DFT-r2SCAN run on CrRh2Sn (I4/mmm, tetragonal), uniaxial strain ε = -2% along [110] finished: volume = 15.0 Å³ per atom
PET-OMAD-S (machine-learned potential) run on AgRhSe2 (R3m, rhombohedral) finished: volume = 18.9 Å³ per atom
evGW@r2SCAN run on BeZnCd4S6 (Cm, monoclinic) finished: calculated band gap = 3.22 eV
DFT-PBEsol run on Y4CuZn (P4/mmm, tetragonal) finished: bulk modulus = 55 GPa
DFT-r2SCAN run on ScCoZn (Imma, orthorhombic) finished: elastic Debye temperature = 419.6 K
DFT-r2SCAN run on Pb3Zr2SnO9 (P3m1) finished: electron effective mass = 0.37 electron masses
Hartree-Fock run on LiFeTi2O6 (R3, rhombohedral) (remark: not the ground state) finished: lowest optical phonon at the zone centre (negative if imaginary) = 197.4 cm⁻¹
DFT (LDA) run on AlB2P3 (P3m1, trigonal) (remark: without LO-TO splitting) finished: highest zone-center phonon = 754 cm⁻¹
DFT-r2SCAN run on AgIr7 (P4/mmm, tetragonal), -1.5% equibiaxial strain in (110), other strain components zero finished: density of states within about 0.2 eV of the Fermi level = 0.809 states/eV per atom, energy relative to the unstrained cell = 14.65 meV/atom, mean in-plane stress, positive in tension = -11.30 GPa
optB88-vdW run on Sc3Pd2Ni (P4/mmm) finished: volume = 17.2 Å³ per atom
DFT-PBEsol run on HgGa4P4Se (R3m, rhombohedral), (0001)-plane biaxial strain: +0.75% finished: calculated band gap = 0.74 eV
r2SCAN+rVV10 run on Cr3Si-type Mo3Pt finished: calculated band gap = 0.00 eV; vs lab value: band gap 0 eV (A15, a metal, no gap)
DFT-HSE06 run on ScBiS2 (C2/c, monoclinic), uniaxial strain ε = -0.8% along [010] finished: volume = 24.5 Å³ per atom
HISS run on WTe3Se8 (R-3m), at 1 GPa (remark: doubtful) finished: density of states within about 0.4 eV of the Fermi level = 0.278 states/eV per atom
DFT-r2SCAN run on In2Ga2PSb3 (P3m1) finished: formation energy = -0.17 eV per atom
MACE-MPA-0 (machine-learned potential) run on YCu2Al3 (P6/mmm, hexagonal), strained +4.5% in shear between [0001] and [11-20] finished: lowest optical phonon at the zone centre (negative if imaginary) = 115.4 cm⁻¹